Simulation summary

compound  system  method  remark  ΔBE(In 3d) relative to the In mean in the defect-free film [eV]
a-In-Ga-O (cation ratio In:Ga = 2:1)  In atom (with a share of the trapped electrons; neighbours O at 2.15, 2.15, 2.23, 2.25 and 2.33 Å; nearest metal In at 3.07 Å; 2.63 Å from the defect) at interstitial H (charge -1; as a hydroxyl; nearest metals In at 2.6 Å, In at 2.6 Å, Ga at 2.8 Å, Ga at 2.9 Å and In at 2.9 Å)  HSE06 ΔSCF on r²SCAN geometries  not checked against measurements; a learned potential made the glass; it may ionize in a larger cell; metals trap two of the electrons, and in HSE06 such forms are almost never as stable as charge +1; includes a lasting rearrangement of the glass; without the cell's charged background, about 0.2 eV higher per unit of positive charge  -0.61
a-In-Zn-O (cation ratio In:Zn = 2:1)  In atom (neighbours O at 2.05, 2.18, 2.19, 2.24 and 2.56 Å; H at 1.79 Å; nearest metal Zn at 3.02 Å; 1.79 Å from the defect) at an O vacancy holding two H (charge 0; as two H on metals; the missing O was bonded to 4 In; nearest metals In at 1.9 Å, In at 2.1 Å, In at 2.4 Å, In at 2.6 Å and In at 3.4 Å)  LAK ΔSCF on r²SCAN geometries  not checked against measurements; a learned potential made the glass  -0.08
a-In-Ga-O (cation ratio In:Ga = 3:1)  In atom (with a share of the trapped electrons; neighbours O at 2.18, 2.24, 2.29 and 2.33 Å; nearest metal In at 3.00 Å; 2.67 Å from the defect) at an O vacancy holding one H (charge -1; as H on metal; the missing O was bonded to 3 In and 1 Ga; nearest metals In at 2.1 Å, In at 2.2 Å, Ga at 2.5 Å, In at 2.7 Å and In at 3.6 Å)  LAK ΔSCF on r²SCAN geometries  not checked against measurements; a learned potential made the glass; it may ionize in a larger cell; metals trap two of the electrons, and in HSE06 such forms are almost never as stable as charge +1; without the cell's charged background, about 0.2 eV higher per unit of positive charge  -0.66
a-In-Ga-O (cation ratio In:Ga = 1:1)  In atom (with a share of the trapped electrons; neighbours O at 2.24, 2.25, 2.29, 2.31 and 2.61 Å; nearest metal Ga at 3.15 Å; 1.74 Å from the defect) at an O vacancy (charge 0; the missing O was bonded to 3 In and 1 Ga; nearest metals In at 1.7 Å, In at 2.0 Å, In at 2.4 Å, Ga at 2.4 Å and Ga at 3.4 Å)  LAK ΔSCF on r²SCAN geometries  not checked against measurements; a learned potential made the glass  -0.58